DFT results

Calculations on a (100)-oriented InPS2Se2 surface (No. 5) (14.7 Å film) with r2SCAN-L (remark: doubtful: it includes the strain energy of another functional's geometry) yield a surface energy of 0.34 J/m2.